## hydroxyl-covered monoclinic ZrO2(-111) with a bridging OH density of 4.5 × 10¹⁴ cm⁻², Zr atom (in C9H17N2O3Zr; bonded to 2 N and 5 C, and to 2 O of the surface) of the adsorbed product of the step O-Zr(C5H5)(NMe2)2* + O3 → O-Zr(C5H5)(NMe2)(NMeCH2-OOOH)* (earlier: ZrCp(NMe2)3 binds at O-H and loses NMe2 as HNMe2), θ = 0.75 nm⁻²
PBEsol ΔSCF on r²SCAN+rVV10 geometries results
remark: not checked against measurements; the product may have lower forms; less sure for a transition metal in a compound
ΔEB(Zr 3d5/2) referenced to Zr bonded to 3 N and 5 C in gas-phase CpZr(NMe2)3: 0.30 eV

## fluorinated monoclinic HfO2(-111), with 18.3 F per nm², Zr atom (bonded to 3 N and 5 C, and to F of the surface) of intact adsorbed ZrCp(NMe2)3, coverage 0.76 per nm²
HSE06 ΔSCF on r²SCAN+rVV10 geometries results
remark: not checked against measurements; the surface is metastable, as it has a lower form; partly dissociated, with a bond stretched by over 18%; a bond of the surface opens; less sure for a transition metal in a compound
ΔEB(Zr 3d5/2) referenced to Zr bonded to 3 N and 5 C in gas-phase CpZr(NMe2)3: 2.05 eV